Computed values

intermetallic Au₂AgIn in I4̄m2 / r²SCAN / formation enthalpy: -0.15 eV atom⁻¹
tetragonal molybdenum digermanide / LDA / density of states N(E) averaged over approximately EF ± 0.4 eV: 0.265 states/eV per atom